Computed values

We ran ωB97M-V//ωB97X-D3(BJ) on cleavage of free Cr(C₆H₆)(CO)₂⁺ into Cr(CO)₂ and C₆H₆ with the charge remaining on Cr(CO)₂ (remark: not checked against measurements) and found that its dissociation energy at 0 K is 1.43 eV.
When the gas-phase dissociation Fe(C2Me2)(CO)4⁺ → Fe(C2Me2)(CO)3 + CO⁺ (C2Me2: 2-butyne) is calculated with ωB97M-V//ωB97X-D3(BJ) (remark: not checked against measurements; the double hybrid and the other functionals disagree), the dissociation energy at 0 K is 8.14 eV.
When the gas-phase dissociation YCl2(NHtBu)⁺ (rearranged) → YCl2 + NHtBu⁺ (rearranged) is calculated with ωB97M-V//ωB97X-D3(BJ) (remark: not checked against measurements), the dissociation energy at 0 K is 1.04 eV.
We ran ωB97M-V//ωB97X-D3(BJ) on the gas-phase dissociation Zr(SiH3)(NMe2)3⁻ → Zr(SiH3)(NMe2)2⁻ + NMe2 (remark: not checked against measurements) and found that its dissociation energy at 0 K is 3.66 eV.
We ran ωB97M-V//ωB97X-D3(BJ) on the gas-phase dissociation GeF(hmds)⁺ → GeF⁺ + hmds (hmds: bis(trimethylsilyl)amido) (remark: not checked against measurements) and found that its dissociation energy at 0 K is 3.06 eV.
We ran ωB97M-V//ωB97X-D3(BJ) on the gas-phase dissociation MgCp(NHtBu)⁻ → MgCp⁻ + NHtBu (remark: not checked against measurements; the ion is at best metastable) and found that its dissociation energy at 0 K is 2.20 eV.
We ran ωB97M-V//ωB97X-D3(BJ) on the gas-phase dissociation IrCp(CO)(NCMe)⁻ → Ir(CO)(NCMe)⁻ (rearranged) + Cp (NCMe: acetonitrile) (remark: not checked against measurements; the ion may have a lower form) and found that its dissociation energy at 0 K is 2.32 eV.
We ran ωB97M-V//ωB97X-D3(BJ) on the gas-phase dissociation CoCp(CO)(N2)⁻ (in loosely held pieces) → CoCp(CO)⁻ + N2 (remark: not checked against measurements; the double hybrid and the other functionals disagree; spin-contaminated) and found that its dissociation energy at 0 K is 0.06 eV.
When the gas-phase dissociation Rh(NMe2)2⁺ → Rh(NMe2) + NMe2⁺ (rearranged) is calculated with ωB97M-V//ωB97X-D3(BJ) (remark: not checked against measurements; unsure, as CCSD(T) disagrees; a ground state's spin is unsure; spin-contaminated), the dissociation energy at 0 K is 1.49 eV.
When the gas-phase dissociation V(NtBu)I3⁺ → V(NtBu)I2⁺ + I is calculated with ωB97M-V//ωB97X-D3(BJ) (remark: not checked against measurements; includes a large, rough spin-orbit shift), the dissociation energy at 0 K is 1.43 eV.
We ran ωB97M-V//ωB97X-D3(BJ) on the gas-phase dissociation Pt(MeCp)HMe2⁺ (rearranged) → Pt(MeCp)HMe + CH3⁺ (remark: not checked against measurements) and found that its dissociation energy at 0 K is 4.99 eV.
When the gas-phase dissociation NiF(dmap)⁺ → NiF + dmap⁺ (rearranged) (dmap: 1-dimethylamino-2-propoxo) is calculated with ωB97M-V//ωB97X-D3(BJ) (remark: not checked against measurements), the dissociation energy at 0 K is 0.38 eV.
We ran ωB97M-V//ωB97X-D3(BJ) on the gas-phase dissociation CrO2(OiPr)2⁻ → CrO(OiPr)2 + O⁻ (remark: not checked against measurements; the double hybrid and the other functionals disagree) and found that its dissociation energy at 0 K is 5.41 eV.
When the gas-phase dissociation Cu(hfac)2⁺ → Cu(hfac) + hfac⁺ (rearranged) (hfac: hexafluoroacetylacetonato) is calculated with ωB97M-V//ωB97X-D3(BJ) (remark: not checked against measurements; a ground state's spin is unsure), the dissociation energy at 0 K is 3.62 eV.
When the gas-phase dissociation AlMe2(NC4H8)⁺ → AlMe(NC4H8)⁺ + CH3 (ligand: pyrrolidino) is calculated with ωB97M-V//ωB97X-D3(BJ) (remark: not checked against measurements), the dissociation energy at 0 K is 2.27 eV.
We ran ωB97M-V//ωB97X-D3(BJ) on the gas-phase dissociation BPhCl2⁺ → BPhCl⁺ + Cl (remark: not checked against measurements) and found that its dissociation energy at 0 K is 2.31 eV.